Computed values

compound  system  method  remark  electric quadrupole coupling constant C_Q of the O-17 nucleus [MHz]
amorphous InGaZnO4  O atom (bonded to 2 In and 2 Zn; to 2 In and 1 Zn without the defect; 2.45 Å from the defect) at an O vacancy holding two H (charge 0; as one H on metal and a hydroxyl; the missing O was bonded to 3 In; nearest metals In at 2.0 Å, In at 2.1 Å, In at 2.3 Å, Zn at 3.0 Å and Zn at 3.2 Å)  LAK on r2SCAN geometries  such values missed their lab check; a learned potential made the glass; it may ionize in a larger cell; includes a lasting rearrangement of the glass  -2.40